DFT (PBEsol) gives a PdSn4(001) slab (Ccce, no. 68) (slab thickness = 9.6 Å) a mean distance to the nearest neighbour of 2.691 Å, a distance between the film's outermost nuclei of 8.549 Å and a shortest distance between two atoms of 2.658 Å.

DFT (PBEsol) predicts that an Al3As2Sb(100) slab (Imm2, no. 44) (slab thickness = 8.3 Å) has a mean distance to the nearest neighbour of 2.479 Å, a distance between the film's outermost nuclei of 7.009 Å and a shortest distance between two atoms of 2.435 Å.

DFT (PBE) gives a Cu2Pd5(100) slab (C2/m, no. 12) (slab thickness = 16.4 Å) a mean distance to the nearest neighbour of 2.643 Å, a distance between the film's outermost nuclei of 15.27 Å and a shortest distance between two atoms of 2.608 Å.

DFT (PBE) gives an ordered Cd0.5Zn0.5Se(11-20) slab (P3m1, no. 156) (slab thickness = 4.2 Å) a mean distance to the nearest neighbour of 2.452 Å, a distance between the film's outermost nuclei of 2.705 Å and a shortest distance between two atoms of 2.402 Å.

DFT (PBEsol) gives the (11-20) surface of SrCu2Ga (R-3m) (4.2 Å film) a mean distance to the nearest neighbour of 2.582 Å, a distance between the film's outermost nuclei of 2.161 Å and a shortest distance between two atoms of 2.427 Å.

DFT (PBEsol) gives the (11-20) surface of TaNbN (P3m1) (7.7 Å film) a mean distance to the nearest neighbour of 2.084 Å, a distance between the film's outermost nuclei of 6.180 Å and a shortest distance between two atoms of 2.011 Å.

DFT (PBE) gives the (110) surface of AgInTe2 (I-42d) (7.0 Å film) a mean distance to the nearest neighbour of 2.775 Å, a distance between the film's outermost nuclei of 5.322 Å and a shortest distance between two atoms of 2.744 Å.

DFT (PBEsol) gives an AlCInO(11-20) slab (P3m1, no. 156) (slab thickness = 3.4 Å) a mean distance to the nearest neighbour of 1.878 Å, a distance between the film's outermost nuclei of 2.092 Å and a shortest distance between two atoms of 1.778 Å.

DFT (PBEsol) gives a C3Hf2Zr(10-10) slab (P-3m1, no. 164) (slab thickness = 8.5 Å) a mean distance to the nearest neighbour of 2.187 Å, a distance between the film's outermost nuclei of 7.158 Å and a shortest distance between two atoms of 2.124 Å.

DFT (PBE) gives a HgN2Ti(11-20) slab (P3m1, no. 156) (slab thickness = 5.1 Å) a mean distance to the nearest neighbour of 1.897 Å, a distance between the film's outermost nuclei of 3.663 Å and a shortest distance between two atoms of 1.743 Å.

DFT (PBEsol) predicts that a Ga2NP(100) slab (Pmn21, no. 31) (slab thickness = 7.0 Å) has a mean distance to the nearest neighbour of 1.993 Å, a distance between the film's outermost nuclei of 6.294 Å and a shortest distance between two atoms of 1.852 Å.

DFT (PBEsol) gives an ordered In0.6Al0.4As0.8Sb0.2(010) slab (Cm, no. 8) (slab thickness = 6.4 Å) a mean distance to the nearest neighbour of 2.545 Å, a distance between the film's outermost nuclei of 4.872 Å and a shortest distance between two atoms of 2.432 Å.

DFT (PBE) predicts that the (100) surface of Hg4ZnTe5 (I-4m2) (9.3 Å film) has a mean distance to the nearest neighbour of 2.762 Å, a distance between the film's outermost nuclei of 7.648 Å and a shortest distance between two atoms of 2.633 Å.

DFT (PBE) predicts that the (11-20) surface of AlB2P2As (P3m1) (8.7 Å film) has a mean distance to the nearest neighbour of 2.035 Å, a distance between the film's outermost nuclei of 8.065 Å and a shortest distance between two atoms of 1.930 Å.

DFT (PBEsol) gives the (001) surface of Ni3Al4 (C2/m) (13.6 Å film) a mean distance to the nearest neighbour of 2.379 Å, a distance between the film's outermost nuclei of 11.91 Å and a shortest distance between two atoms of 2.334 Å.

DFT (PBE) gives a (11-20) film of LiPt (about 8 Å thick, with Ag for the outermost Li) a mean distance to the nearest neighbour of 2.582 Å, a height between the outermost atoms of 7.583 Å and a distance from a replaced site to the nearest atom of the rest of the film of 2.678 Å.

DFT (PBEsol) predicts that an ordered Zr0.5Ti0.5O2(001) slab (P21, no. 4) (slab thickness = 5.1 Å) has a mean distance to the nearest neighbour of 1.935 Å, a distance between the film's outermost nuclei of 4.364 Å and a shortest distance between two atoms of 1.895 Å.

DFT (PBE) predicts that a HfO4Sn(100) slab (Cmmm, no. 65) (slab thickness = 3.4 Å) has a mean distance to the nearest neighbour of 2.054 Å, a distance between the film's outermost nuclei of 2.545 Å and a shortest distance between two atoms of 2.053 Å.

DFT (PBEsol) gives an ordered In0.5Ga0.5N(010) slab (Cm, no. 8) (slab thickness = 6.7 Å) a mean distance to the nearest neighbour of 1.945 Å, a distance between the film's outermost nuclei of 5.401 Å and a shortest distance between two atoms of 1.847 Å.

DFT (PBE) gives the (010) surface of Cs4RbF5 (C2/m) (4.3 Å film) a mean distance to the nearest neighbour of 2.713 Å, a distance between the film's outermost nuclei of 2.201 Å and a shortest distance between two atoms of 2.632 Å.

PBE+D3(BJ) gives a sheet of Ga3SeS2 (C2/m) (2 layers) a mean distance to the nearest neighbour of 2.368 Å, a height between the outermost atoms of 12.73 Å and a mean spacing of the layers of 7.804 Å.

DFT (PBEsol) predicts that an O2Sn(0001) slab (P3121, no. 152) (slab thickness = 8.3 Å) has a mean distance to the nearest neighbour of 1.955 Å, a distance between the film's outermost nuclei of 6.115 Å and a shortest distance between two atoms of 1.921 Å.

DFT (r2SCAN) predicts that a marcasite-type OsP2(010) slab (Pnnm, no. 58) (slab thickness = 11.8 Å) has a mean distance to the nearest neighbour of 2.254 Å, a distance between the film's outermost nuclei of 10.45 Å and a shortest distance between two atoms of 2.210 Å.

PBE+D3(BJ) predicts that a 2D form of ordered Cd0.5Zn0.5Cl2 (C2/m, no. 12) (number of layers: 2) has a mean distance to the nearest neighbour of 2.513 Å, a height between the outermost atoms of 8.740 Å and a mean spacing of the layers of 5.861 Å.